DFT results

Crystal; Space group; Case; Functional; Remark; Result
Cs2TeSe2; #36; -; revTPSS; doubtful: it includes the strain energy of another functional's geometry; formation energy -0.93 eV per atom
Ti4PdPt3Sn3Si; #160; -; r2SCAN; -; "hole mass (harmonic mean over directions) 0.726 m_e; energy of mixing from Ti4PdPt3Sn4 and Ti4PdPt3Si4 in the P-43m structure 15.07 meV/atom"
TaWS4; #187; La atom occupying a Ta lattice site (LaTa), 1 out of 4; optB86b-vdW; -; density of states within about 0.4 eV of the Fermi level 0.292 states/eV per atom
Ti3HfCN3; #160; Nb atom occupying a Ti lattice site (NbTi) (site 1 of 3), +4.5% (0001) epitaxial strain, dopant fraction 1/12; PBEsol; -; substitution energy 1.15 eV
ScHf3; P63/mmc; -; rVV10; -; density of states within about 0.2 eV of the Fermi level 0.737 states/eV per atom
Na6S5O; #157; -; r2SCAN; -; "lattice constant a 7.416 Å; lattice constant c 5.291 Å"
InGa3O6; R3; Si substituting for Ga (site 2 of 3), 1 in 12; PET-OMat-S (machine-learned potential); -; substitution energy -0.91 eV
TiFe; Pm-3m; (110) surface, 16.5 Å film; r2SCAN; -; work function 4.50 eV
Cd2Hg2SeTe3; #156; I atom occupying a Se lattice site (ISe), 1 out of 4; PBEsol; -; substitution energy -0.07 eV
ThOs2Si2; I4/mmm; (100) surface, 6.3 Å film; PBEsol; -; density of states within about 0.2 eV of the Fermi level 0.910 states/eV per atom
(100)-oriented CoNbO4 surface; #12; film 17.3 angstroms in thickness; PET-MAD-S 1.6 (machine-learned potential); doubtful: the cells may differ in a second way, such as a distortion that only some of them made, so their differences needn't come from the stated change; surface energy 1.43 J/m²
Nb2Si3C5; #44; -; PBEsol; -; "density of states within about 0.4 eV of the Fermi level 0.489 states/eV per atom; shear modulus (Hill average) 63.03 GPa; Young's modulus (Hill average) 171.2 GPa; Poisson's ratio (Hill average) 0.358"
Sc3Al2N5; #166; O atom occupying a N lattice site (ON) (next to 3 Al and 3 Sc), 20% O doping; PBE; -; "lattice constant a 3.071 Å; lattice constant c 38.09 Å; mean distance from the doped site to its 6 nearest neighbours 2.251 Å; change in volume per atom 0.574 %"
MoSSe; #186; 2D sheet, 1-layer slab; PBE+D3(BJ); -; cleavage energy 0.57 J/m²
LiAl (lithium aluminide); #141; neutral vacant Al site (VAl), biaxially strained by -0.75% in the (001) plane, cell of 32 atoms; WC; doubtful: the k-mesh, or the interpolation on it, may be too coarse; density of states within about 0.4 eV of the Fermi level 0.189 states/eV per atom
Cd2SeTe; #160; Bi atom occupying a Cd lattice site (BiCd) (next to 1 Se and 3 Te), 1 out of 14; PBEsol+D3; doubtful: the moment doesn't fit the electron count, so bands are partly filled on this k-mesh; "net spin moment of the cell 0.750 μB; largest spin moment on one atom 0.329 μB"